Calculated properties

CuNiF$_5$ [P-1, #2] / r2SCAN+U / electronic density of states at the Fermi level N(E$_F$): 0.16 per eV per atom